DFT results

Compound  Space group  Theory  Result
Ti3CrIr2  P4/mmm  DFT-r2SCAN  Fermi-level DOS including spin-orbit effects 0.55 per eV per atom; cohesive energy including spin-orbit coupling 5.70 eV per atom
AlHfMoTi  F-43m  DFT-r2SCAN  Fermi-level DOS including spin-orbit effects 0.64 per eV per atom
Al3MnTa2  R-3m  DFT-r2SCAN  Fermi-level DOS including spin-orbit effects 0.49 per eV per atom; cohesive energy including spin-orbit coupling 5.21 eV per atom
TaMnPt14  P4/mmm  DFT-r2SCAN  Fermi-level DOS including spin-orbit effects 1.00 per eV per atom; cohesive energy including spin-orbit coupling 5.51 eV per atom
Ta8NbW2  C2/m  DFT-r2SCAN  Fermi-level DOS including spin-orbit effects 1.02 per eV per atom; cohesive energy including spin-orbit coupling 7.46 eV per atom
CoNiSb2Zr2  I-42d  DFT-r2SCAN  Fermi-level DOS including spin-orbit effects 0.49 per eV per atom
ZrTi2Au  P42/mmc  DFT-r2SCAN  Fermi-level DOS including spin-orbit effects 0.84 per eV per atom
Li3S6U2Zr  C2/m  DFT-r2SCAN  Fermi-level DOS including spin-orbit effects 0.32 per eV per atom
Al4CoIrNi2  R-3m  DFT-r2SCAN  Fermi-level DOS including spin-orbit effects 0.37 per eV per atom; cohesive energy including spin-orbit coupling 5.02 eV per atom
PtCuZnAl  F-43m  DFT-r2SCAN  Fermi-level DOS including spin-orbit effects 0.27 per eV per atom; cohesive energy including spin-orbit coupling 4.07 eV per atom
CRe2  P63/mmc  DFT-r2SCAN  Fermi-level DOS including spin-orbit effects 0.25 per eV per atom
CoIr2Mn  I-4m2  DFT-r2SCAN  Fermi-level DOS including spin-orbit effects 1.00 per eV per atom; cohesive energy including spin-orbit coupling 5.29 eV per atom